First-principles data

[hybrid DFT (HSE06)] Ti2Cr (I4/mmm), +3% biaxial strain in the (001) plane, other dimensions held: density of states within about 0.2 eV of the Fermi level = 0.828 states/eV per atom, mean Fermi velocity = 3.853 10⁵ m/s
[r2SCAN+D3(BJ)] monoclinic C2H9N4O4P (Cc), at 3 gigapascals (remark: doubtful): mean electron mass = 3.82 m_e
[DFT (r2SCAN)] Ir3Pd (Pmmn): volume = 14.4 Å³/atom
[DFT (LDA)] tetragonal PtPd3Fe4 (I4/mmm), FM state: theoretical band gap = 0.00 eV
[N12] Al5NAs2Bi2 (R3m), on the lattice of Al5NAs2Sb2: density of states within about 0.2 eV of the Fermi level = 0.222 states/eV per atom
[EAM (force field)] hcp Ru (P63/mmc), +0.75% uniaxial strain along [11-20]: energy relative to the unstrained cell = 1.087 meV/atom, uniaxial stress, positive in tension = 3.347 GPa
[DFT (PBEsol)] rhombohedral SrPbF6 (R-3): density = 3.814 g/cm³, mean distance to the nearest neighbour = 2.118 Å, lattice constant a = 6.311 Å, lattice constant c = 15.48 Å, mean distance from the Pb site to its 6 nearest neighbours = 2.078 Å
[hybrid DFT (HSE06)] RuBiO3 (Pm-3m): theoretical band gap = 0.00 eV
[MVS] tetragonal SrO2 (I4/mmm), at 9 gigapascals: hole mass (harmonic mean over directions) = 2.234 m_e
[DFT (PBEsol)] MgAgZn2Te4 (Ama2), on the lattice of MgAgZn2Se4: density of states within about 0.4 eV of the Fermi level = 0.273 states/eV per atom, shear modulus (Hill average) = 17.45 GPa, Young's modulus (Hill average) = 48.22 GPa, Poisson's ratio (Hill average) = 0.381, longitudinal speed of sound in a polycrystal = 3.684 km/s, transverse speed of sound in a polycrystal = 1.614 km/s
[vdW-DF2] Ge3Bi6SbAs2 (C2/m): density of states within about 0.4 eV of the Fermi level = 0.645 states/eV per atom
[PBEsol+DMFT] tetragonal Hf3FeRh2 (P4/mmm), -1.2% (001) biaxial strain: largest lasting moment of a d shell in the paramagnet = 0.645 μB, largest instantaneous moment of a d shell = 1.777 μB, mass enhancement of the quasiparticles = 1.460